* CaAlO(BO<sub>3</sub>) [#37]: r2SCAN meta-GGA maximum longitudinal piezoelectric coefficient e<sub>33</sub>* 0.29 C m⁻², longitudinal d<sub>max</sub> 4.2 pC/N, largest shear component of the piezoelectric strain tensor 7.0 pC/N, absolute value of the hydrostatic piezoelectric modulus d<sub>h</sub> 3.6 pC/N, largest longitudinal open-circuit electric field per unit uniaxial stress 75.5 mV m/N, maximum k_t² 1.3 %
* huntite-type CeSc<sub>3</sub>(BO<sub>3</sub>)<sub>4</sub>: r2SCAN+U and HSE06 maximum longitudinal piezoelectric coefficient e<sub>33</sub>* 0.87 C m⁻², longitudinal d<sub>max</sub> 11.9 pC/N, largest shear component of the piezoelectric strain tensor 30.4 pC/N, absolute value of the hydrostatic piezoelectric modulus d<sub>h</sub> 0.0 pC/N, largest longitudinal open-circuit electric field per unit uniaxial stress 80.6 mV m/N, maximum k_t² 2.1 %
* ScAlCO [#186]: r2SCAN meta-GGA maximum longitudinal piezoelectric coefficient e<sub>33</sub>* 1.49 C m⁻², longitudinal d<sub>max</sub> 5.2 pC/N, largest shear component of the piezoelectric strain tensor 6.1 pC/N, absolute value of the hydrostatic piezoelectric modulus d<sub>h</sub> 0.7 pC/N, largest longitudinal open-circuit electric field per unit uniaxial stress 40.6 mV m/N, maximum k_t² 4.8 %
* KLiBeF4 [P63]: r2SCAN meta-GGA maximum longitudinal piezoelectric coefficient e<sub>33</sub>* 0.21 C m⁻², longitudinal d<sub>max</sub> 3.5 pC/N, largest shear component of the piezoelectric strain tensor 4.7 pC/N, absolute value of the hydrostatic piezoelectric modulus d<sub>h</sub> 0.1 pC/N, largest longitudinal open-circuit electric field per unit uniaxial stress 80.5 mV m/N, maximum k_t² 1.2 %
* AgCuCr<sub>2</sub>O<sub>4</sub> [#187]: r2SCAN+U and HSE06 maximum longitudinal piezoelectric coefficient e<sub>33</sub>* 0.00 C m⁻², longitudinal d<sub>max</sub> 0.0 pC/N, largest shear component of the piezoelectric strain tensor 0.0 pC/N, absolute value of the hydrostatic piezoelectric modulus d<sub>h</sub> 0.0 pC/N, largest longitudinal open-circuit electric field per unit uniaxial stress 0.2 mV m/N, maximum k_t² 0.0 %
* Sr<sub>3</sub>GeSe<sub>4</sub> [#31]: r2SCAN+rVV10 and r2SCAN maximum longitudinal piezoelectric coefficient e<sub>33</sub>* 1.82 C m⁻², absolute value of the hydrostatic piezoelectric modulus d<sub>h</sub> 1.8 pC/N, largest longitudinal open-circuit electric field per unit uniaxial stress 129 mV m/N
* AgIn<sub>2</sub>SbO<sub>6</sub> [#146]: r2SCAN meta-GGA maximum longitudinal piezoelectric coefficient e<sub>33</sub>* 0.52 C m⁻², longitudinal d<sub>max</sub> 3.7 pC/N, largest shear component of the piezoelectric strain tensor 6.8 pC/N, absolute value of the hydrostatic piezoelectric modulus d<sub>h</sub> 2.2 pC/N, largest longitudinal open-circuit electric field per unit uniaxial stress 33.3 mV m/N, maximum k_t² 1.3 %
* ScP3O9 [Cc]: r2SCAN meta-GGA maximum longitudinal piezoelectric coefficient e<sub>33</sub>* 0.15 C m⁻², longitudinal d<sub>max</sub> 2.1 pC/N, largest shear component of the piezoelectric strain tensor 2.6 pC/N, absolute value of the hydrostatic piezoelectric modulus d<sub>h</sub> 2.8 pC/N, largest longitudinal open-circuit electric field per unit uniaxial stress 38.4 mV m/N, maximum k_t² 0.6 %